intermetallic LaSnBi (Cmcm); DFT-PBEsol; magnetization M 0.00 Bohr magnetons per atom